r2SCAN on HSE06 geometries run on monoclinic HfO2, Sr–Cu defect pair (Sr_Hf–Cu_i), charge +2, spin 1/2, about C1 symmetry, nucleus: Hf with 7 O at 2.01 to 2.33 Å, 2.08 Å from the atom with the most spin (remark: the isotropic part lacks core polarization) finished: ¹⁷⁷Hf Fermi contact hyperfine interaction = -24.5 MHz, dipolar ¹⁷⁷Hf hyperfine coupling constant T (A∥ = a_iso + 2T) = -0.78 MHz